Simulation summary

Formula  Symmetry  Method  Result
Ti₃VCo₄  #123  PBEsol  calculated energy band gap 0.00 eV
IrGe  P63mc  RPA@r²SCAN  ΔE relative to Pnma 663.8 meV per atom
La₄SnSbTe₂  #10  r²SCAN  avg. NN distance at the Sb site (6 neighbors) 3.241 Å
Li3CeSb2  P-3m1  B1WC  net spin moment 0.17 μB per atom